{"compound": "SnHgSe2", "space_group": "Cm, no. 8", "system": "(001) plane strained biaxially by +1%", "method": "PBE+D3(BJ)", "total energy per atom referenced to zero strain [meV per atom]": 0.749, "average in-plane stress (σxx + σyy)/2 (tensile > 0) [GPa]": 0.463}
{"compound": "HfZrTiO6", "space_group": "P3m1, no. 156", "method": "CHGNet 0.3.0 (machine-learned potential)", "minimum optical phonon frequency ω_min at the Γ point (imaginary modes negative) [cm⁻¹]": -163.0}
{"compound": "cubic Si3N4", "system": "(110) plane strained biaxially by +0.8%", "expt.": "unstrained Si3N4 (γ, spinel, Fd-3m): band gap = 5.05 eV", "method": "r²SCAN+D3(BJ)", "theoretical Eg (direct) [eV]": 3.864}
{"compound": "Sn4S5TeSe2", "space_group": "Cm, no. 8", "method": "PBEsol", "remark": "doubtful: the gap is so narrow that the bands may be crossed or inverted", "theoretical Eg (direct) [eV]": 0.080}